First-principles data

Crystal, Symmetry, System, Functional, Remark, Specific surface energy [J m⁻²], experiment
Cu4Hg2Zn (11-20), "R-3, #148", -, r2SCAN, perhaps lowered by a distortion, 0.96, -
PbPt6O8 (110), "Pm-3, #200", -, r2SCAN, -, 1.27, -
MoRuP2 (11-28), "P6_3/mmc, #194", -, r2SCAN, -, 1.60, -
NaSbP2S6, P21, (100) surface, r2SCAN, -, 0.14, -
V7Fe9Sb8 (331), "F-43m, #216", -, r2SCAN, -, 1.48, -
Mg2RhAg (110), "Fm-3m, #225", -, PBEsol, -, 1.24, -
Tc2GaAlSi2 (110), "P4mm, #99", -, r2SCAN, -, 2.07, -
NaNbSb2O6, Pa-3, (201) surface, r2SCAN+U, -, 0.78, -
ZrTc2Zn (311), "Fm-3m, #225", -, r2SCAN+rVV10, perhaps lowered by a distortion, 1.77, -
Li2TlAl (111), "F-43m, #216", -, r2SCAN, -, 0.54, -
Cu5HgSn2Te4Se4, P-42m, (001) surface, r2SCAN, -, 0.34, -
SiO2, Immm, (015) surface, r2SCAN, -, 1.13, "SiO2 (amorphous): mean surface energy 0.259 J/m² (296 K, heat of solution)"
AlSb, P63mc, (21-30) surface, r2SCAN, -, 0.66, -
SmNi2B2C (101), "I4/mmm, #139", ISPIN = 1, r2SCAN, -, 2.01, -
SiP4SeCl2, P21/c, (001) surface, r2SCAN+rVV10, -, 0.09, -
LaLu3Te6 (10-1), "C2/m, #12", -, r2SCAN, -, 0.39, -